DFT results

SnBiSe3 (P2_1/m); r²SCAN+rVV10; volume 28.6 Å^3/atom
W5Nb3Ti2Si8N22 (P-6m2); r2SCAN; density ρ 7.28 g/cc; energy above the convex hull of competing phases 30 meV per atom; DOS at the Fermi level 0.15 per eV per atom
Pd4YCa3 (Im-3m), spin-orbit: if heavy; r2SCAN; phonon-limited resistivity at 300 K along the most conductive direction (r2SCAN, with any spin-orbit correction) 8.45 uOhm cm; ρ_max/ρ_min over directions (r2SCAN, SOC-corrected where applicable) 1.00; phonon-limited resistivity at 77 K from the Ziman formula (r2SCAN, including any spin-orbit correction) 1.79 uOhm cm; d ln ρ_e-ph/dT at T = 300 K (r2SCAN, SOC-corrected where applicable) 0.344 % per K; Drude relaxation time at 300 K 26.2 fs; ħω_p (r²SCAN) 4.70 eV
CoZnS2 (110) (Pmc2_1); r2SCAN; surface energy 0.65 J/m^2
HfGe4S6 (P-1); r²SCAN+rVV10; density ρ 4.34 g/cc; energy above the convex hull of competing phases 71 meV per atom; atomisation energy per atom 4.40 eV/atom
NbCuCs2Te4 (Fddd); HSE06; theoretical bandgap 1.87 eV
AlCdSrNaS4 (Pc); r²SCAN, for one domain at 0 K; abs(d_33) 30.9 pC/N
M'-yttrium orthotantalate; r2SCAN; density ρ 7.53 g/cc; energy above the convex hull of competing phases -67 meV per atom; atomisation energy per atom 7.47 eV/atom; vs experimental value: YTaO4 (M' monoclinic, P2/c): density = 7.55 g/cm³ (lightly doped phosphor)
In2Cs2Sb2I (103) (I4/mmm); r²SCAN+rVV10; surface energy 0.32 J/m^2
Hg2Y (P-62m); PBEsol; E_f -0.56 eV/atom
CaNaI3 (Fddd); G0W0 with spin-orbit coupling; theoretical bandgap 6.02 eV
NaSc3O3N (Pm-3m); r2SCAN; E_f -2.89 eV/atom